Simulation summary

We ran DFT (r2SCAN) on Ta3V4Sn in P4/mmm and found that its G is 75.0 GPa, its elastic modulus is 196 GPa, its Poisson's ratio is 0.31, its mass density is 11.1 g/cm³, its bulk modulus B is 170 GPa and its universal anisotropy index A^U is 0.13.
We ran r²SCAN+rVV10 on ZrSnO3 in R-3 and found that its G is 24.1 GPa, its elastic modulus is 60.2 GPa, its Poisson's ratio is 0.25, its mass density is 4.97 g/cm³, its bulk modulus B is 23.0 GPa and its universal anisotropy index A^U is 7.2.